DFT results

With HSE06 on r²SCAN geometries, we obtain for an O atom (bonded to 1 Ga and 2 Zn; 2.51 Å from the defect) at an O vacancy (charge +2; the missing O was bonded to 1 In, 1 Ga and 1 Zn; nearest metals In at 1.9 Å, Zn at 2.0 Å, Ga at 2.5 Å, Ga at 3.1 Å and Ga at 3.3 Å) in non-crystalline InGaZnO4 formed by cooling at 270 kelvin per picosecond (remark: such values missed their lab check; a learned potential made the glass) a quadrupole coupling C_Q of ¹⁷O of 4.70 MHz.
With r²SCAN-D4//rev-vdW-DF2, we obtain for solid Zn(C11H22N2OPS)2 (C11H22N2OPS has SMILES CC(C)P([S-])(=NC(=O)N1CCCC1)C(C)C) (molecular crystal, space group P-1, 2 formula units per primitive cell) (remark: the same calculation in rev-vdW-DF2 missed its lab check on differences between like compounds) a static sublimation energy (no vibrations) of 181.5 kJ/mol, a sublimation enthalpy at 298 K of 176.9 kJ/mol and a D4 dispersion part of the static sublimation energy of 125.3 kJ/mol.
With PBEsol (partly with r²SCAN force constants) + T-matrix, we obtain for Ce on C's site in C (Fd-3m) (neutral) (remark: not checked against measurements; from a small supercell, whose images affect the defect strongly) a resonant phonon-scattering frequency of 3.6 THz.
With DFT-r2SCAN, we obtain for an O atom (bonded to 2 In and 1 Zn; 2.50 Å from the defect) at an O vacancy holding one H (charge -1; as H on metal; the missing O was bonded to 4 In; nearest metals In at 1.9 Å, In at 2.1 Å, In at 2.3 Å, In at 2.6 Å and Zn at 3.1 Å) in amorphous In-Zn mixed oxide with a molar In-to-Zn ratio of 1:1 (remark: not checked against measurements; a learned potential made the glass; it may ionize in a larger cell; metals trap two of the electrons, and in HSE06 such forms are almost never as stable as charge +1; without the cell's charged background, about 0.2 eV higher per unit of positive charge; with the core hole its sign may differ) an initial-state O 1s binding-energy shift (relative to its element's mean in the defect-free film) of -0.50 eV and an initial-state O 1s binding-energy shift (relative to the same atom without the defect) of -0.02 eV.
With rev-vdW-DF2, we obtain for one Ru atom on free-standing monolayer 1H-NbS2 with one S vacancy in the upper face (at the transition state for passing through) a height above the sheet's mid-plane of 0.69 Å, a Bader charge of Ru of 0.24 e, a Hirshfeld moment of Ru of 0.58 μB, a net spin moment of 0.87 μB, a shortest Ru-S distance of 2.34 Å and a shortest Ru-Nb distance of 2.62 Å.
Calculations on self-trapped holes (a peroxide at charge +2) in amorphous Ga-Zn oxide (Ga:Zn = 2:1) (on atoms within a few Å of an O site at the top of the valence band, originally bonded to Ga at 1.82 Å, Zn at 1.90 Å, Zn at 1.93 Å, Fermi level at the conduction band minimum, against the perfect film) with HSE06 (relaxed in HSE06) (remark: a learned potential made the glass; not checked against measurements, and a related check on crystals missed; one site in one model) yield a formation energy (charge +2) of 5.13 eV and a formation energy (charge +1) of 2.85 eV.
Calculations on a Cu–C defect pair (Cu_{i}–C_{Si}) in alpha-quartz silica (No. 154) (charge 0, spin 1/2, about C2 symmetry, nucleus: Cu with 2 O at 1.78 Å and 1 C at 1.91 Å, part of the defect and with the most spin) with DFT-HSE06 yield a net spin on the atom (in its Voronoi cell) of 0.636 electrons, a net s spin on the atom (in its PAW sphere) of 0.005 electrons, a net p spin on the atom (in its PAW sphere) of 0.018 electrons and a net d spin on the atom (in its PAW sphere) of 0.594 electrons.
Calculations on H2O adsorbed on a full inhibitor layer of (diethylamino)trimethylsilane (bound by SiMe3(NEt2) + H* → SiC3H9* + C4H11N; 2.5 per nm²) on a-HfO2 slab with 6.7 surface OH per nm² (A = 1.19 nm², P = 10 Pa) with transition-state theory on rev-vdW-DF2//r²SCAN+rVV10 (remark: r2SCAN+rVV10 missed its lab check on layers' densities and losses; one patch of a glass that a learned potential made) yield a log10 of the equilibrium fractional coverage by the intact molecule, ignoring reactions (250 °C) of -4.6.
With HSE06 on r²SCAN geometries, we obtain for the 30° Shockley partial dislocation in BP (boron phosphide) (No. 216) (Burgers vector 1/6⟨112⟩, line along ⟨110⟩, glide plane (111), core structure: shuffle set, without the glide set's core column, dipole array with cores 15 Å apart) (remark: the same calculation in r2SCAN missed its lab check; the structures' cores lie at unlike spacings) a core energy above that of the lowest structure in r2SCAN (mean of the B and P cores) of 0.771 eV/Å.
With RPBE on r²SCAN+rVV10 geometries, we obtain for a short-circuited Cr(001)/BaTiO3(001)/Cr(001) capacitor with a tetragonal P4mm film (16 cation planes thick, ending in TiO2 below and BaO above, bcc Cr strained to fit the film, single domain, polarized away from the top interface, reached by spontaneous reversal from the opposite polarity) (remark: not checked against measurements; carriers spilled into the film in r2SCAN+rVV10, so barriers and fields reflect a pinned band edge, not the interface) an out-of-plane electric field in the film (negative if it opposes the polarization) of 1.7 MV/cm.
With harmonic transition-state theory on optB88-vdW//rev-vdW-DF2, we obtain for the reaction Ti(N(CH3)2)Cp(NH)* → Ti(N(CH3)2)CpN* + H* on N/Ti-terminated TiN(100) (remark: the same calculation in rev-vdW-DF2 missed its lab check on barriers) a log10 of the forward rate constant in s⁻¹ (200 °C) of -2.9, a log10 of the forward rate constant in s⁻¹ (300 °C) of -0.2, a log10 of the forward rate constant in s⁻¹ (400 °C) of 1.8 and a log10 of the backward rate constant in s⁻¹ (300 °C, per site at unit coverages) of 6.4.
Calculations on Al(Me-amd)(CH3)2* on mixed Al/Ir-terminated IrAl(110) (Me-amd: N,N'-dimethylacetamidinate) with RPBE//rev-vdW-DF2 (remark: the same calculation in rev-vdW-DF2 missed its lab check) yield an adsorption energy (negative if bound) of -0.16 eV and a formation energy (against Al(s), CH4(g), NH3(g) and H2(g)) of 5.48 eV.
Calculations on the surface reaction CH3CH2CH2CH3* → CH3CH2CH2CH2* + H* on the Al-terminated γ-TiAl(110) surface with RPBE//rev-vdW-DF2 yield an energy of the transition state relative to the gas-phase reactant of 1.95 eV.
With DFT-r2SCAN, we obtain for P occupying Al sites at the coincidence-lattice interface of Al3Sc(111) against Ta-terminated TaN(0001) (WC structure) (1 solute per 0.87 nm², 1:4 surface unit cell match, twist angle 0°, TaN strain -1.6% and -1.6%) (remark: not checked against measurements; an idealized interface, with no sites tried inside the TaN) a segregation energy from a substitutional site in bulk Al3Sc (negative if bound) (most stable site) of -0.44 eV.
Calculations on the gas-phase reaction LaF → La + F with a collision-limit estimate on r²SCAN-D4//PBE0-D3(BJ) (remark: not checked against measurements; spin-orbit coupling is treated only roughly; a ground state's spin is unsure) yield a log10 of an upper bound on the high-pressure rate constant in s⁻¹ (200 °C) of -57.2, a log10 of an upper bound on the high-pressure rate constant in s⁻¹ (300 °C) of -44.5 and a log10 of an upper bound on the high-pressure rate constant in s⁻¹ (400 °C) of -35.6.
Calculations on SiI2N(CH3)2* → SiIN(CH3)2* + I* on the Si-terminated tetragonal MoSi2(112) surface with rev-vdW-DF2 (remark: this method missed its lab check; the saddle has no imaginary mode on a rigid slab) yield an activation barrier from the adsorbed reactant of 0.03 eV.